Simulation summary

Task: estimate the r2SCAN+rVV10//rev-vdW-DF2 result for the decomposition of surface-bound AlH(CH₂CHCH₂) to surface-bound AlH and CH₂CHCH₂ on aluminum-terminated NiAl(100) (remark: this method puts whole depositions too far uphill).
Answer: reaction energy relative to isolated adsorbed species, without coadsorbate interactions -0.69 eV

Q: What does RPBE//rev-vdW-DF2 give for the reaction Al(EtCp)Cl2* → Al(EtCp)Cl* + Cl* on Al/Ru-terminated RuAl(110) (remark: this method puts whole depositions too far uphill; an adsorbate's ring lies on the surface, and has nearly left its metal)?
A: The reaction energy relative to isolated adsorbed species, without coadsorbate interactions is 0.12 eV.

Q: What does r2SCAN+rVV10 give for the reaction Ge2H5* → GeH2* + GeH3* (decomposition of an adsorbed fragment; the group's GeH3 moves to a surface Si atom that is bonded to its site, and its Ge atom bonds to a surface Si atom that is bonded to its site) at neighbouring atoms of two dimers in one row (Si-Ge2H5 and Si-H) on otherwise clean silicon (001)-(2×1) surface (2.36 nm² simulation cell) (remark: not checked against measurements; the reference surface relaxed to a lower form)?
A: The reaction energy to the product, at the best site found is -0.85 eV.

Q: What does rev-vdW-DF2 give for the step ZrHCl₃* + H* -> ZrCl₃* + H₂* over Al-terminated D0₂₃ ZrAl₃(110) (remark: this method puts whole depositions too far uphill)?
A: The reaction energy relative to isolated adsorbed species, without coadsorbate interactions is 1.03 eV.

Task: estimate the r2SCAN+rVV10//rev-vdW-DF2 result for the reaction Hf(CpH)(NH2)Cl* → Hf(CpH)Cl* + NH2* on Hf/N-terminated HfN(100) (remark: this method puts whole depositions too far uphill).
Answer: reaction energy relative to isolated adsorbed species, without coadsorbate interactions 0.82 eV

Task: estimate the RPBE//rev-vdW-DF2 result for the reaction NH* → H* + N* on Al/Cu-terminated η2-CuAl(001) (axes b < c < a) (remark: not checked against measurements).
Answer: reaction energy relative to isolated adsorbed species, without coadsorbate interactions 0.62 eV

Q: What does RPBE//r2SCAN+rVV10 give for the reaction PH2C(CH3)3(g) → PH2* + C(CH3)3* (dissociative adsorption; PH2 goes to the Ge rest atom and C(CH3)3 to the Ge adatom) at an adatom and the nearest rest atom (bare Ge and bare Ge) on clean Ge(111)-2×2 with adatoms (1.66 nm² cell) (remark: not checked against measurements; other bonds change too)?
A: The overall reaction energy, from the separated reactants to the product is -0.12 eV.

Q: What does rev-vdW-DF2 give for the dissociation of adsorbed H₂ into 2 H adatoms on Ir(111) with PF₃ preadsorbed at 2.9 nm⁻² (periodic surface cell of 1.03 square nanometres) (remark: not checked against measurements)?
A: The reaction energy relative to isolated adsorbed species, without coadsorbate interactions is -0.84 eV.

Q: What does rev-vdW-DF2 give for the dissociation of adsorbed Ta(CH₃OH)(CH₃O)₂(NH₂) to adsorbed Ta(CH₃O)₂(NH₂) and CH₃OH on N-terminated ε-TaN(101̄1) (remark: this method puts whole depositions too far uphill)?
A: The reaction energy relative to isolated adsorbed species, without coadsorbate interactions is -0.65 eV.

Q: What does optB88-vdW//rev-vdW-DF2 give for H₂* → 2 H* on Cl-precovered Rh(211) (5.6 Cl/nm²) (periodic surface cell of 1.07 square nanometres) (remark: not checked against measurements)?
A: The reaction energy relative to isolated adsorbed species, without coadsorbate interactions is -0.45 eV.

Q: What does rev-vdW-DF2 give for Al(CH₃)₃Cl* → Al(CH₃)₃* + Cl* on Al/Cu-terminated θ-CuAl₂(101) (remark: this method puts whole depositions too far uphill)?
A: The reaction energy relative to isolated adsorbed species, without coadsorbate interactions is -0.31 eV.

Task: estimate the rev-vdW-DF2//r2SCAN+rVV10 result for the reaction I* + H* → HI(g) (recombinative desorption) at facing atoms of two dimer rows (Ge-I and Sn-H) on otherwise clean germanium (001)-(2×1) surface (2.56 nm² simulation cell) (remark: not checked against measurements).
Answer: reaction energy ΔE_r to the isolated products 1.29 eV

Task: estimate the HSE06-D3(BJ)//r2SCAN+rVV10 result for the reaction Si2H6(g) → SiH3* + SiH3* (dissociative adsorption; SiH3 goes to the In adatom and SiH3 to the In rest atom) at an adatom and the nearest rest atom (bare In and bare In) on InN (0001) surface, 2×2, In adatoms, otherwise adsorbate-free (1.30 nm² simulation cell) (remark: not checked against measurements; its electronic state is in doubt).
Answer: overall reaction energy, from the separated reactants to the product -1.16 eV

Task: estimate the rev-vdW-DF2 on r2SCAN+rVV10 geometries result for the reaction Si-O + H2 → Si-H + H-O of one molecule with one Si-O bond in MgSiO₃ in the amorphous state (one bond selected for low product energy, r = 1.62 Å, CN(attacked Si) = 4 O, CN(leaving O) = 1 Si + 2 Mg, angles to the bond at the leaving atom 91° and 170°) (remark: the same calculation in r2SCAN+rVV10 missed its lab check on reaction energies; a learned potential made the glass; other bonds change too; the search is unsure in glasses with a metal).
Answer: product-state energy with the free molecule plus empty glass as the zero of energy (negative = more stable) 0.21 eV

Task: estimate the optB88-vdW//rev-vdW-DF2 result for the dissociation of adsorbed Mo(C₆H₆) into adsorbed Mo and adsorbed C₆H₆ on the Mo(321) surface at an initial oxygen coverage of 16.2 atoms/nm² (periodic surface cell of 1.11 square nanometres) (remark: this method puts whole depositions too far uphill; an adsorbed state may be short-lived).
Answer: reaction energy relative to isolated adsorbed species, without coadsorbate interactions 1.79 eV

Q: What does rev-vdW-DF2//r2SCAN+rVV10 give for the reaction O-SiH2(NEt2)* + O3 → O-SiH2(NEtCHMe-OOOH)* (oxidant's insertion; following O-H* + SiH2(NEt2)2 → O-SiH2(NEt2)* + HNEt2; the grafted Si is bonded to one O of the surface) on silanol-terminated SiO₂(101) in the α-cristobalite structure, α_OH = 4.9 OH/nm² (single silanols only) (1.63 nm² simulation cell) (remark: not checked against measurements)?
A: The E_rxn at the most stable site found (product vs. separated reactants) is -2.24 eV.

Q: What does rev-vdW-DF2 give for the surface reaction HCOOH(ads) + O(ads) → HCOO(ads) + OH(ads) on Ru(0001) bearing 5.9 preadsorbed O per nm² (periodic surface cell of 1.02 square nanometres) (remark: not checked against measurements)?
A: The reaction energy relative to isolated adsorbed species, without coadsorbate interactions is -0.32 eV.

Q: What does RPBE//rev-vdW-DF2 give for the reaction Si3H8* → SiH3SiH2SiH2* + H* on Si-terminated NiSi2(111) precovered with 8.7 Cl per nm² (1.15 nm² cell) (remark: not checked against measurements; the surface itself rearranges; the layer rearranges into a higher form than its reference, and a lower one may exist)?
A: The reaction energy relative to isolated adsorbed species, without coadsorbate interactions is 1.72 eV.

Task: estimate the rev-vdW-DF2//r2SCAN+rVV10 result for the ligand transfer F* + Al(CH3)3 → CH3* + AlF(CH3)2, which hands CH3 to a top Hf atom (originally bonded to 6 F; already with 1 CH3 in place of as many F) on (100)-oriented HfF₄ surface (in-plane supercell area: 1.52 nm2) (remark: not checked against measurements; the product has a lower form).
Answer: ΔE_reaction, most strongly bound state found to noninteracting products 1.87 eV

Task: estimate the r2SCAN+rVV10//rev-vdW-DF2 result for CH₃NC(CH₃)O* dissociation to CH₃CNCH₃* + O* at the (111) surface of copper (remark: not checked against measurements).
Answer: reaction energy relative to isolated adsorbed species, without coadsorbate interactions 1.11 eV

Q: What does r2SCAN+rVV10//rev-vdW-DF2 give for the surface reaction SiH₂I₂_ad → SiHI₂_ad + H_ad on Si-terminated TaSi₂(101̄2) in the presence of 6.5 coadsorbed I per nm² (periodic surface cell of 1.53 square nanometres) (remark: not checked against measurements; the surface itself rearranges; an adsorbed state may be short-lived; it may split as it lands; the layer rearranges into a higher form than its reference, and a lower one may exist; the search may have missed a lower arrangement of the layer)?
A: The reaction energy relative to isolated adsorbed species, without coadsorbate interactions is 0.82 eV.

Task: estimate the r2SCAN+rVV10//rev-vdW-DF2 result for CHCCHCHCHC* → CHCHCHC* + CHC* on the Ni/Si-terminated NiSi(010) surface (b < a < c) (remark: not checked against measurements; the surface itself rearranges).
Answer: reaction energy relative to isolated adsorbed species, without coadsorbate interactions 0.56 eV

Task: estimate the rev-vdW-DF2//r2SCAN+rVV10 result for the ligand transfer F* + TiCl4 → Cl* + TiFCl3, which hands Cl to a top Mg atom (originally bonded to 5 F) on (110)-oriented MgF₂ surface (in-plane supercell area: 1.58 nm2) (remark: not checked against measurements; the ligand ends on another atom).
Answer: ΔE_rxn (separated reactants → separated products) 0.21 eV

Q: What does r2SCAN+rVV10//rev-vdW-DF2 give for the surface reaction CH₃NCH₂(ads) → CH₃NCH(ads) + H(ads) on ScSi(010) with mixed Sc/Si termination (c < a < b) (remark: not checked against measurements)?
A: The reaction energy relative to isolated adsorbed species, without coadsorbate interactions is 0.04 eV.